- Ca9TeSe2C9 [P-62m]: DD-RSH-CAM median energy of the optical transitions 6.640 eV
- wurtzite-stannite Ag$_{2}$HgGeS$_{4}$: DFT-PBEsol median energy of the optical transitions 3.949 eV
- Bi$_{2}$OS$_{2}$ [#129]: rev-vdW-DF2 median energy of the optical transitions 2.881 eV
- ordered ZnS$_{0.25}$Te$_{0.75}$ [#8]: DFT-PBEsol median energy of the optical transitions 4.567 eV
- Sr2In3GaS8 [P222]: DD-r2SCANH median energy of the optical transitions 7.606 eV
- Cu$_{2}$HgSiSe$_{2}$Te$_{2}$ [#39]: TASK median energy of the optical transitions 4.075 eV
- Ba$_{3}$SrSnS$_{5}$ [#8]: DFT-PBEsol median energy of the optical transitions 4.433 eV
- IrRh$_{3}$P$_{8}$ [#1]: v2-sregTM median energy of the optical transitions 3.571 eV